Computed values

Q: What does r²SCAN+U give for NiF3 (nickel trifluoride) (space group C2/m)?
A: The calculated VBM–CBM gap is 0.6 eV.

Q: What does r²SCAN+rVV10 give for KCaAs (space group F-43m)?
A: The volumetric mass density is 2.93 g cm⁻³ and the atomisation energy per atom is 2.74 eV per atom.

Q: What does DFT-HSE06 give for NaCrH4 (space group P21)?
A: The calculated VBM–CBM gap is 1.9 eV.

Q: What does DFT-r2SCAN give for MgMnO2(OH)2 (space group Pm)?
A: The K_0 is 139 GPa.